Relaxed structures from a DFT study of these cases:
- a C dangling bond (backed by three Si) with added Cl near the interface of Al2O3 on 4H-SiC(0001)
- a C dangling bond (backed by three Si) near the interface of Al2O3 on 4H-SiC(0001)

They can include metastable forms and reference structures, such as a clean host or a free molecule. Learned potentials proposed many of the starting structures, and made any amorphous part.

A periodic cell (Al50C75ClH3O81Si75, charge -2), relaxed in r2SCAN:
285
Lattice="11.0974 0 0 -0.4268 11.0892 0 0.2194 0.2714 24.2736" pbc="T T T"
C 8.116 0.765 0.121
C 4.234 4.351 0.06
C 10.285 3.024 0.234
C 7.271 3.696 0.231
C 0.385 8.142 0.2
C 5.543 9.591 0.221
C 0.01 0.046 0.336
C 2.117 2.119 0.292
C 1.252 5.148 0.343
C 6.446 6.632 0.255
C 3.392 7.454 0.272
C 8.624 8.887 0.293
C 2.526 10.375 0.342
C 9.415 5.934 0.444
C 5.106 1.46 0.454
Si 4.687 6.104 0.717
Si 6.454 0.206 0.846
Si 8.562 2.484 0.8
Si 5.551 3.26 0.833
Si 2.584 3.87 0.81
Si 1.664 6.936 0.843
Si 6.843 8.362 0.821
Si 0.432 1.79 0.942
Si 7.682 5.408 0.908
Si 3.873 9.141 0.917
Si 0.818 9.817 0.918
Si 8.943 10.65 0.858
Si 3.364 0.997 1.025
Si 10.667 4.684 1.047
Si 9.866 7.655 0.989
C 8.554 2.482 2.745
C 4.691 6.17 2.691
C 6.863 8.4 2.744
C 6.427 0.259 2.759
C 0.426 1.757 2.83
C 5.553 3.231 2.756
C 2.571 3.949 2.755
C 7.69 5.43 2.804
C 1.708 6.916 2.765
C 3.848 9.154 2.796
C 0.854 9.872 2.809
C 8.977 10.636 2.771
C 3.423 0.996 2.87
C 10.678 4.698 2.886
C 9.836 7.666 2.853
Si 1.703 0.512 3.444
Si 9.817 1.268 3.421
Si 6.846 1.998 3.375
Si 3.856 2.746 3.42
Si 0.882 3.469 3.448
Si 8.957 4.196 3.439
Si 5.972 4.956 3.389
Si 3.001 5.682 3.366
Si 8.118 7.162 3.419
Si 5.139 7.893 3.361
Si 2.143 8.638 3.415
Si 10.247 9.399 3.434
Si 7.276 10.123 3.398
Si 4.297 10.862 3.431
Si 0.021 6.435 3.456
C 1.721 0.519 5.331
C 9.828 1.271 5.323
C 6.845 2.003 5.292
C 3.865 2.748 5.319
C 0.884 3.482 5.338
C 8.975 4.216 5.333
C 5.987 4.966 5.298
C 3.01 5.698 5.29
C 0.025 6.442 5.34
C 8.125 7.178 5.317
C 5.143 7.909 5.282
C 2.155 8.65 5.315
C 10.259 9.406 5.324
C 7.277 10.131 5.301
C 4.295 10.87 5.321
Si 6.428 0.277 5.929
Si 3.437 1.019 5.933
Si 0.446 1.757 5.944
Si 8.543 2.497 5.946
Si 5.575 3.244 5.929
Si 2.59 3.982 5.943
Si 10.692 4.714 5.95
Si 7.695 5.455 5.939
Si 4.714 6.193 5.928
Si 1.738 6.926 5.944
Si 9.835 7.678 5.941
Si 6.845 8.409 5.933
Si 3.869 9.142 5.931
Si 0.876 9.882 5.942
Si 8.979 10.635 5.939
C 6.428 0.283 7.816
C 3.446 1.028 7.818
C 0.459 1.763 7.829
C 8.548 2.507 7.838
C 5.589 3.256 7.822
C 2.597 3.987 7.835
C 10.698 4.723 7.836
C 7.711 5.47 7.828
C 4.724 6.204 7.829
C 1.744 6.93 7.836
C 9.844 7.688 7.821
C 6.85 8.421 7.827
C 3.872 9.155 7.828
C 0.889 9.884 7.826
C 8.988 10.643 7.822
Si 5.159 1.53 8.44
Si 10.267 2.993 8.447
Si 10.708 11.118 8.444
Si 8.126 0.775 8.457
Si 2.173 2.262 8.456
Si 7.286 3.765 8.487
Si 4.307 4.479 8.468
Si 1.313 5.21 8.476
Si 9.419 5.972 8.464
Si 6.436 6.695 8.476
Si 3.447 7.435 8.474
Si 0.458 8.158 8.462
Si 8.561 8.918 8.458
Si 5.576 9.652 8.477
Si 2.595 10.394 8.457
C 8.119 0.779 10.35
C 5.165 1.548 10.306
C 10.267 2.991 10.325
C 9.443 6 10.337
C 8.567 8.937 10.336
C 10.724 11.112 10.324
C 2.185 2.272 10.364
C 7.303 3.794 10.41
C 4.312 4.479 10.37
C 1.317 5.203 10.383
C 6.449 6.706 10.367
C 3.447 7.444 10.377
C 0.476 8.156 10.355
C 5.574 9.661 10.387
C 2.602 10.411 10.354
Si 0.463 1.759 10.907
Si 8.557 2.506 10.909
Si 9.001 10.656 10.935
Si 6.403 0.306 10.99
Si 3.478 1.05 10.953
Si 5.599 3.254 10.994
Si 2.606 3.993 10.98
Si 10.678 4.73 10.964
Si 4.747 6.214 10.974
Si 1.745 6.918 10.995
Si 9.855 7.724 10.984
Si 6.864 8.432 11.012
Si 3.869 9.172 10.996
Si 0.906 9.876 10.955
Si 7.772 5.55 11.072
H 0.468 1.727 12.385
H 4.714 6.191 12.467
O 6.22 0.411 12.621
O 3.606 1.116 12.61
O 8.498 2.434 12.563
O 10.57 4.686 12.55
O 9.778 7.927 12.634
O 6.919 8.346 12.61
O 3.752 9.287 12.647
O 0.911 9.687 12.596
O 9.139 10.762 12.563
O 5.588 3.151 12.65
O 2.707 3.998 12.652
O 7.993 5.769 12.692
O 1.845 6.886 12.658
Al 8.145 7.528 13.57
Al 4.312 10.933 13.573
Al 6.929 2.335 13.697
Al 3.751 2.74 13.713
Al 9.393 4.162 13.74
Al 2.095 8.56 13.695
Al 10.261 9.499 13.725
Al 9.642 1.105 13.751
Al 2.569 5.463 13.938
O 10.36 2.69 14.224
O 10.604 11.219 14.398
O 8.03 1.036 14.555
O 5.028 1.762 14.633
O 7.766 3.774 14.562
O 8.766 8.985 14.624
O 2.816 10.262 14.637
O 2.175 1.858 14.691
O 3.856 4.346 14.749
O 2.951 7.14 14.727
O 0.572 8.88 14.82
Al 1.204 11.168 14.915
O 1.24 4.66 14.956
Al 0.79 2.897 15.056
O 9.725 5.34 15.112
O 5.335 10.348 15.083
O 7.603 6.937 15.214
Al 7.791 5.229 15.645
Al 6.779 11.21 15.76
Al 0.132 5.616 15.98
Al 4.002 9.628 16.07
Al 8.195 8.441 16.241
Al 4.92 1.52 16.377
Al 4.437 4.467 16.409
O 6.21 4.521 16.491
Al 2.892 7.231 16.497
O 1.033 6.98 16.605
O 0.193 2.411 16.668
Al 0.468 8.724 16.677
O 0.783 10.853 16.674
O 6.63 1.57 16.762
O 4.603 8.008 16.855
O 2.424 8.976 16.851
O 7.412 10.057 16.922
O 3.765 11.145 17.032
O 9.767 8.572 17.097
O 4.151 2.873 17.208
O 8.556 4.872 17.305
O 3.241 5.59 17.254
Al 7.308 3.243 17.422
O 0.269 4.849 17.641
O 7.299 7.467 17.725
Al 0.492 1.074 17.827
Al 10.322 3.444 17.801
Al 2.192 10.612 17.799
O 8.853 2.491 17.989
Al 5.643 7.783 18.287
O 2.183 1.202 18.417
Al 1.864 5.242 18.429
Al 8.443 6.294 18.415
O 0.591 8.984 18.61
O 9.892 11.159 18.628
Al 7.133 10.323 18.692
Al 3.493 2.33 18.769
Al 9.91 8.993 18.921
O 6.551 3.501 18.966
O 5.561 9.519 18.957
O 10.971 2.474 19.219
O 2.407 3.692 19.203
O 9.716 7.129 19.321
O 2.728 10.065 19.341
Al 9.321 1.386 19.381
O 7.511 0.841 19.479
O 4.785 1.274 19.578
O 5.344 6.459 19.559
O 8.225 9.328 19.601
O 1.668 6.511 19.662
Al 1.818 8.463 19.806
Al 4.326 10.533 19.782
O 7.984 5.473 19.881
Al 6.257 2.216 20.141
Al 6.271 4.93 20.082
Al 1.311 2.848 20.407
O 3.412 8.214 20.573
O 5.107 3.657 20.81
Al 9.36 6.269 20.908
O 1.326 1.144 21.049
O 10.189 9.578 21.029
O 0.509 4.274 21.103
Al 4.422 6.975 21.079
O 9.6 1.074 21.202
Al 1.447 5.851 21.398
Al 8.464 9.209 21.406
O 1.351 9.032 21.509
O 4.449 10.315 21.522
Al 10.644 11.236 21.477
O 7.431 2.469 21.615
O 3.326 5.664 21.613
O 10.959 6.845 21.703
O 8.304 7.455 21.737
O 2.691 2.919 21.795
O 6.519 5.292 21.935
O 5.742 7.944 21.881
O 7.214 10.396 21.952
O 9.22 4.757 22.082
Al 2.973 9.366 22.071
Al 4 4.084 22.173
Al 8.216 0.987 22.341
Al 7.641 4.026 22.528
Al -0.059 8.483 22.48
Al 5.712 9.633 22.523
Al 6.904 6.865 22.602
Al 2.155 1.449 22.716
Al 10.793 4.215 22.713
Cl 5.123 1.689 22.931
O 3.517 8.068 23.134
O 2.538 10.852 23.137
O 0.444 0.534 23.172
O 1.148 5.235 23.194
O 9.325 9.231 23.161
H 9.685 6.26 23.63

A periodic cell (Al50C75ClH3O81Si75, charge -1, net moment 1 μB), relaxed in r2SCAN:
285
Lattice="11.0974 0 0 -0.4268 11.0892 0 0.2194 0.2714 24.2736" pbc="T T T"
C 8.145 0.799 0.119
C 4.286 4.436 0.117
C 7.301 3.742 0.245
C 0.405 8.196 0.202
C 5.561 9.625 0.207
C 0.033 0.076 0.255
C 10.275 3.075 0.321
C 6.468 6.674 0.264
C 3.414 7.497 0.289
C 8.644 8.913 0.273
C 2.535 10.417 0.33
C 2.059 2.317 0.359
C 1.262 5.24 0.391
C 9.432 5.978 0.448
C 5.162 1.522 0.515
Si 6.46 0.262 0.807
Si 8.568 2.52 0.829
Si 5.587 3.282 0.842
Si 4.722 6.177 0.769
Si 6.864 8.405 0.823
Si 8.97 10.682 0.836
Si 3.425 1.073 0.91
Si 2.62 4.029 0.895
Si 7.708 5.448 0.921
Si 1.677 7.011 0.872
Si 3.893 9.191 0.92
Si 0.826 9.867 0.918
Si 0.381 1.824 0.977
Si 9.885 7.694 0.987
Si 10.671 4.742 1.081
C 6.439 0.293 2.75
C 4.707 6.22 2.718
C 6.875 8.437 2.742
C 3.408 1.056 2.8
C 0.424 1.779 2.846
C 8.556 2.513 2.765
C 5.569 3.278 2.771
C 2.587 4.011 2.795
C 7.704 5.468 2.812
C 1.721 6.968 2.786
C 3.857 9.199 2.794
C 0.86 9.914 2.806
C 8.989 10.666 2.757
C 10.687 4.741 2.913
C 9.849 7.703 2.854
Si 1.713 0.549 3.434
Si 9.815 1.292 3.433
Si 6.85 2.029 3.382
Si 3.87 2.784 3.414
Si 5.988 4.997 3.404
Si 3.014 5.741 3.399
Si 8.131 7.2 3.423
Si 5.153 7.943 3.372
Si 2.152 8.687 3.422
Si 10.256 9.435 3.435
Si 7.285 10.159 3.391
Si 4.299 10.918 3.401
Si 0.885 3.506 3.457
Si 8.965 4.23 3.453
Si 0.032 6.478 3.473
C 1.732 0.55 5.325
C 9.832 1.297 5.33
C 6.851 2.032 5.296
C 3.872 2.777 5.314
C 0.89 3.51 5.343
C 8.98 4.245 5.343
C 5.996 5 5.308
C 3.018 5.736 5.309
C 8.134 7.209 5.322
C 5.152 7.947 5.287
C 2.163 8.686 5.319
C 10.266 9.437 5.327
C 7.285 10.162 5.298
C 4.296 10.911 5.301
C 0.033 6.476 5.353
Si 6.432 0.306 5.921
Si 3.443 1.05 5.929
Si 0.453 1.782 5.944
Si 8.548 2.524 5.949
Si 5.582 3.273 5.928
Si 2.597 4.011 5.943
Si 7.704 5.486 5.946
Si 4.724 6.229 5.935
Si 9.842 7.709 5.948
Si 6.854 8.441 5.934
Si 3.876 9.182 5.927
Si 0.882 9.915 5.943
Si 8.984 10.661 5.943
Si 10.698 4.743 5.955
Si 1.743 6.962 5.954
C 6.432 0.304 7.812
C 3.45 1.052 7.816
C 0.464 1.783 7.83
C 8.553 2.529 7.841
C 5.593 3.279 7.822
C 2.602 4.011 7.836
C 10.703 4.744 7.842
C 7.718 5.494 7.835
C 4.731 6.231 7.832
C 1.747 6.957 7.844
C 9.849 7.711 7.829
C 6.856 8.445 7.83
C 3.878 9.183 7.828
C 0.893 9.909 7.828
C 8.992 10.663 7.827
Si 5.163 1.55 8.432
Si 10.272 3.012 8.449
Si 10.711 11.139 8.447
Si 8.129 0.796 8.454
Si 2.177 2.283 8.451
Si 7.292 3.785 8.483
Si 4.313 4.504 8.459
Si 1.316 5.232 8.476
Si 9.425 5.992 8.469
Si 6.442 6.719 8.478
Si 3.453 7.46 8.471
Si 0.462 8.183 8.468
Si 8.564 8.938 8.462
Si 5.583 9.675 8.475
Si 2.598 10.418 8.454
C 5.168 1.562 10.301
C 10.27 3.001 10.328
C 9.445 6.009 10.346
C 8.568 8.946 10.341
C 10.725 11.126 10.332
C 8.123 0.791 10.35
C 2.188 2.286 10.36
C 7.308 3.804 10.412
C 4.317 4.498 10.36
C 1.316 5.216 10.388
C 6.451 6.72 10.369
C 3.45 7.46 10.373
C 0.477 8.173 10.366
C 5.581 9.678 10.391
C 2.603 10.426 10.354
Si 3.479 1.063 10.943
Si 0.468 1.772 10.911
Si 8.562 2.514 10.908
Si 9.002 10.662 10.931
Si 6.409 0.325 10.982
Si 5.601 3.27 10.966
Si 2.612 4.006 10.961
Si 10.677 4.735 10.973
Si 4.75 6.23 10.969
Si 1.748 6.932 10.987
Si 9.855 7.731 10.984
Si 6.867 8.442 11.021
Si 3.874 9.186 10.98
Si 0.908 9.893 10.964
Si 7.77 5.558 11.07
H 0.486 1.733 12.389
H 4.708 6.199 12.463
O 6.23 0.451 12.626
O 3.612 1.13 12.607
O 8.492 2.432 12.57
O 5.574 3.159 12.637
O 2.746 4.003 12.638
O 10.553 4.661 12.56
O 9.767 7.908 12.641
O 6.917 8.335 12.622
O 3.766 9.295 12.632
O 0.915 9.706 12.614
O 9.12 10.737 12.565
O 7.97 5.751 12.697
O 1.847 6.888 12.653
Al 4.297 10.908 13.543
Al 3.905 2.805 13.604
Al 8.119 7.469 13.573
Al 6.914 2.253 13.678
Al 9.377 4.069 13.721
Al 2.087 8.526 13.681
Al 10.215 9.444 13.724
Al 9.621 1.049 13.77
Al 2.591 5.44 13.919
O 10.363 2.623 14.224
O 10.538 11.14 14.44
O 8.01 0.983 14.572
O 5.038 1.758 14.604
O 7.749 3.703 14.576
O 8.742 8.917 14.648
O 2.789 10.186 14.623
O 3.904 4.341 14.73
O 2.959 7.11 14.72
O 2.118 1.73 14.772
O 0.55 8.819 14.805
O 1.27 4.606 14.926
Al 1.163 11.072 14.854
Al 0.793 2.841 15.058
O 9.731 5.228 15.125
O 5.297 10.307 15.059
O 7.619 6.847 15.24
Al 7.832 5.138 15.668
Al 6.743 11.132 15.753
Al 0.161 5.564 15.937
Al 3.965 9.581 16.035
Al 4.808 1.46 16.319
Al 8.191 8.358 16.256
Al 4.444 4.427 16.402
O 6.231 4.429 16.54
Al 2.901 7.185 16.486
O 1.045 6.93 16.591
O 0.127 2.418 16.692
Al 0.454 8.659 16.657
O 0.702 10.714 16.651
O 6.499 1.429 16.756
O 4.606 7.981 16.833
O 2.407 8.917 16.866
O 7.415 9.999 16.928
O 3.677 11.095 16.988
O 9.761 8.475 17.131
O 4.106 2.838 17.187
O 8.651 4.811 17.35
O 3.253 5.551 17.254
Al 7.177 3.016 17.366
Al 0.459 0.982 17.625
O 0.278 4.808 17.581
O 8.779 2.31 17.695
Al 10.097 3.544 17.663
O 7.317 7.382 17.747
Al 2.148 10.549 17.779
O 2.082 1.169 18.32
Al 5.652 7.765 18.256
Al 1.835 5.234 18.395
Al 8.426 6.187 18.464
O 0.566 8.91 18.626
Al 3.397 2.276 18.72
Al 7.134 10.286 18.701
O 10.505 0.353 18.932
O 5.557 9.489 18.949
O 6.65 3.386 18.984
Al 9.92 8.681 18.969
O 2.293 3.622 19.178
Al 9.154 1.581 19.341
O 10.482 2.912 19.319
O 9.756 6.934 19.346
O 2.689 10.069 19.341
O 7.471 0.816 19.458
O 4.719 1.251 19.495
O 5.366 6.444 19.513
O 8.271 9.274 19.555
O 1.716 6.47 19.681
Al 1.831 8.421 19.8
Al 4.308 10.509 19.767
Al 6.269 4.891 19.979
O 7.958 5.406 19.95
Al 0.937 2.933 20.124
Al 6.117 2.207 20.205
O 3.45 8.212 20.534
O 5.049 3.762 20.657
Al 10.516 11.27 20.814
O 1.255 1.324 20.89
O 10.192 9.524 20.945
Al 9.426 6.161 20.991
Al 4.47 6.98 21.024
O 9.519 1.163 21.152
O 0.735 4.238 21.222
Al 8.48 9.145 21.419
Al 1.519 5.869 21.47
O 1.382 9.014 21.473
O 4.466 10.314 21.516
O 7.24 2.398 21.732
O 3.433 5.662 21.66
O 10.997 6.869 21.696
O 8.303 7.363 21.715
O 5.777 7.929 21.849
O 7.244 10.363 21.931
O 6.417 5.198 22.02
O 9.347 4.619 22.083
Al 3.007 9.305 22.057
Cl 4.204 1.965 22.318
Al 4.497 4.355 22.317
Al 8.224 0.962 22.36
Al 1.946 1.084 22.54
Al -0.037 8.547 22.481
Al 5.732 9.624 22.518
Al 7.721 3.972 22.553
Al 6.899 6.832 22.619
Al 11.018 4.048 22.815
O 0.373 0.357 23.034
O 3.563 8.048 23.134
O 9.318 9.158 23.129
O 2.491 10.723 23.12
O 1.797 2.702 23.215
O 1.169 5.347 23.248
H 9.735 6.257 23.636

A periodic cell (Al50C75ClH3O81Si75), relaxed in r2SCAN:
285
Lattice="11.0974 0 0 -0.4268 11.0892 0 0.2194 0.2714 24.2736" pbc="T T T"
C 8.103 0.769 0.097
C 10.286 3.072 0.211
C 7.244 3.713 0.175
C 4.139 4.463 0.191
C 6.406 6.636 0.188
C 0.395 8.196 0.171
C 5.522 9.602 0.192
C 3.388 7.52 0.322
C 8.597 8.888 0.28
C 2.487 10.466 0.3
C 11.059 0.08 0.355
C 5.088 1.501 0.377
C 2.136 2.327 0.41
C 1.261 5.222 0.446
C 9.397 5.963 0.416
Si 6.44 0.223 0.812
Si 8.546 2.502 0.774
Si 5.521 3.301 0.811
Si 4.672 6.191 0.791
Si 6.823 8.373 0.806
Si 0.382 1.828 0.93
Si 7.662 5.431 0.877
Si 1.659 7.016 0.883
Si 3.865 9.207 0.932
Si 0.786 9.884 0.913
Si 8.915 10.656 0.889
Si 3.381 1.056 1.012
Si 10.639 4.726 1.044
Si 9.85 7.685 0.974
Si 2.568 4.033 1.12
C 6.404 0.295 2.73
C 8.544 2.513 2.717
C 5.533 3.267 2.734
C 4.679 6.223 2.728
C 6.842 8.425 2.729
C 3.405 1.05 2.849
C 0.427 1.802 2.816
C 7.671 5.461 2.775
C 1.699 6.969 2.789
C 9.83 7.697 2.837
C 3.829 9.213 2.803
C 0.844 9.915 2.798
C 8.948 10.657 2.782
C 2.56 4.011 2.926
C 10.666 4.738 2.882
Si 1.687 0.55 3.449
Si 9.802 1.295 3.416
Si 6.835 2.03 3.364
Si 8.94 4.231 3.432
Si 5.962 4.994 3.399
Si 8.104 7.194 3.412
Si 5.128 7.946 3.385
Si 2.128 8.693 3.438
Si 10.231 9.43 3.438
Si 7.25 10.151 3.4
Si 4.285 10.91 3.439
Si 3.862 2.778 3.47
Si 0.841 3.506 3.503
Si 2.995 5.763 3.451
Si 0.006 6.476 3.473
C 1.709 0.556 5.329
C 9.815 1.303 5.313
C 6.832 2.035 5.279
C 3.858 2.776 5.344
C 8.958 4.248 5.323
C 5.971 4.997 5.299
C 2.998 5.748 5.336
C 0.012 6.475 5.348
C 8.109 7.21 5.309
C 5.127 7.95 5.293
C 2.141 8.691 5.326
C 10.246 9.438 5.322
C 7.255 10.163 5.298
C 4.279 10.911 5.321
C 0.858 3.513 5.366
Si 6.413 0.311 5.938
Si 8.529 2.528 5.946
Si 5.568 3.274 5.946
Si 7.681 5.488 5.945
Si 9.818 7.711 5.95
Si 6.831 8.443 5.945
Si 3.854 9.182 5.95
Si 8.961 10.666 5.941
Si 3.422 1.049 5.957
Si 0.428 1.785 5.963
Si 2.574 4.016 5.968
Si 10.669 4.749 5.968
Si 4.707 6.232 5.955
Si 1.718 6.97 5.973
Si 0.859 9.919 5.956
C 6.412 0.313 7.822
C 3.428 1.054 7.832
C 0.443 1.787 7.838
C 8.532 2.535 7.835
C 5.574 3.283 7.83
C 2.582 4.015 7.848
C 10.679 4.752 7.843
C 7.695 5.498 7.828
C 4.714 6.235 7.843
C 9.827 7.718 7.824
C 6.835 8.45 7.835
C 3.858 9.188 7.84
C 0.872 9.915 7.832
C 8.971 10.672 7.822
C 1.726 6.963 7.851
Si 8.11 0.803 8.466
Si 5.143 1.556 8.454
Si 2.155 2.288 8.472
Si 10.249 3.019 8.454
Si 7.269 3.792 8.493
Si 4.294 4.507 8.482
Si 1.294 5.238 8.487
Si 9.401 6 8.471
Si 6.424 6.724 8.49
Si 3.434 7.466 8.489
Si 0.44 8.189 8.473
Si 8.545 8.948 8.468
Si 5.563 9.682 8.495
Si 2.577 10.421 8.476
Si 10.69 11.144 8.459
C 5.146 1.569 10.319
C 10.248 3.011 10.326
C 9.424 6.019 10.339
C 8.553 8.961 10.343
C 10.708 11.134 10.338
C 8.104 0.803 10.36
C 2.168 2.295 10.375
C 7.279 3.814 10.411
C 4.296 4.504 10.379
C 1.299 5.224 10.386
C 6.436 6.728 10.377
C 3.434 7.469 10.387
C 0.459 8.179 10.359
C 5.562 9.688 10.41
C 2.583 10.432 10.37
Si 0.445 1.782 10.918
Si 8.538 2.532 10.911
Si 6.39 0.336 11.008
Si 3.458 1.07 10.966
Si 5.574 3.275 11.009
Si 2.59 4.017 10.987
Si 10.661 4.748 10.968
Si 4.733 6.238 10.986
Si 1.727 6.939 10.993
Si 9.84 7.74 10.982
Si 6.855 8.451 11.028
Si 3.854 9.196 11.014
Si 0.888 9.895 10.971
Si 8.986 10.677 10.952
Si 7.755 5.562 11.071
H 0.452 1.75 12.395
H 4.7 6.212 12.478
O 6.216 0.47 12.648
O 3.582 1.131 12.624
O 8.461 2.485 12.565
O 10.548 4.68 12.551
O 9.771 7.916 12.63
O 6.922 8.341 12.624
O 0.894 9.687 12.616
O 9.126 10.772 12.582
O 5.546 3.155 12.669
O 2.7 4.022 12.658
O 7.983 5.738 12.699
O 1.824 6.897 12.651
O 3.735 9.312 12.666
Al 8.142 7.503 13.575
Al 4.295 10.978 13.604
Al 6.906 2.309 13.68
Al 3.743 2.757 13.722
Al 9.307 4.148 13.684
Al 2.094 8.541 13.68
Al 10.28 9.46 13.732
Al 9.643 1.076 13.79
Al 2.565 5.462 13.932
O 10.314 2.689 14.214
O 10.616 11.184 14.424
O 8.023 1.04 14.579
O 7.696 3.756 14.571
O 8.794 8.934 14.631
O 4.96 1.743 14.684
O 2.141 1.903 14.692
O 2.955 7.135 14.695
O 2.801 10.283 14.663
O 3.827 4.323 14.78
O 0.569 8.76 14.819
O 1.202 4.685 14.932
Al 1.229 11.233 14.904
Al 0.742 2.932 15.03
O 9.648 5.357 15.052
O 5.321 10.39 15.113
O 7.546 6.923 15.225
Al 7.736 5.207 15.629
Al 6.772 11.22 15.787
Al 0.058 5.652 15.884
Al 3.993 9.645 16.072
Al 8.184 8.401 16.222
Al 4.867 1.488 16.439
Al 4.39 4.414 16.448
Al 2.991 7.228 16.451
O 0.118 2.43 16.644
O 6.162 4.481 16.566
Al 0.524 8.646 16.642
O 1.108 6.887 16.659
O 4.661 8.03 16.74
O 0.848 10.885 16.651
O 6.585 1.552 16.818
O 2.444 8.942 16.877
O 7.488 10.034 16.877
O 9.798 8.432 17.093
O 3.747 11.102 17.125
O 3.282 5.617 17.213
O 4.164 2.84 17.33
O 8.501 4.855 17.278
Al 7.194 3.226 17.448
O 0.056 4.905 17.542
Al 0.513 1.078 17.726
Al 10.171 3.47 17.726
O 7.305 7.496 17.782
Al 2.156 10.594 17.879
O 8.734 2.494 18.037
Al 1.715 5.342 18.164
Al 8.577 6.356 18.329
Al 5.509 7.74 18.284
O 2.14 1.22 18.502
O 0.67 9.007 18.551
Al 7.261 10.135 18.641
O 9.966 11.135 18.554
Al 3.46 2.393 18.944
O 2.192 3.791 18.886
Al 10.011 8.948 18.883
O 5.665 9.475 18.94
O 10.851 2.516 19.183
O 6.41 3.395 19.152
Al 9.396 1.318 19.323
O 7.672 0.655 19.384
O 5.558 6.213 19.425
O 9.808 7.145 19.365
O 1.542 6.501 19.521
O 3.743 7.833 19.496
O 2.706 10.079 19.471
O 4.972 1.124 19.61
Al 2.007 8.34 19.573
O 8.402 9.305 19.651
Al 4.382 10.422 19.72
O 8.27 5.341 19.763
Al 6.615 4.947 19.947
Al 6.535 1.844 19.977
Al 1.269 2.83 20.111
Al 4.44 6.822 20.697
O 3.187 2.619 20.767
Al 9.406 6.205 20.892
O 1.238 1.223 21.068
O 10.398 9.514 21.145
O 9.564 0.949 21.151
O 0.758 4.19 21.183
Al 1.406 5.921 21.18
O 1.667 8.493 21.406
Al 8.543 9.108 21.443
O 7.416 2.312 21.546
O 3.272 5.694 21.486
O 4.375 10.046 21.462
Al 10.633 11.249 21.568
O 8.236 7.318 21.678
O 5.622 7.72 21.737
O 6.521 5.033 21.751
O 10.951 6.692 21.786
O 7.172 10.231 21.937
Al 2.703 1.459 22.037
O 9.295 4.618 22.031
Al 2.898 9.415 22.22
Al 8.222 0.825 22.333
Al 0.045 8.396 22.445
Al 7.71 3.872 22.469
Al 6.807 6.683 22.504
Al 5.653 9.411 22.503
Al 10.901 4.173 22.696
Cl 5.116 1.697 22.817
Al 3.219 4.485 22.798
O 2.447 10.944 23.028
O 11.291 0.42 23.223
O 2.494 2.796 23.205
O 1.468 5.176 23.244
O 3.64 8.2 23.2
O 9.281 9.092 23.157
H 9.665 6.266 23.602
